r2SCAN+rVV10 run on initially bare MgO(100), after replacing 2.8 O per nm² by 2 Br each, 1.41 nm² cell (remark: a rebuilt layer, which a real surface needn't reach; from a provisional projection) finished: arithmetic mean of the Br-Mg ICOHP over added Br atoms bonded to 2 Mg = -1.30 eV, mean ICOBI per Br–Mg bond, added Br with 2 Mg neighbours = 0.19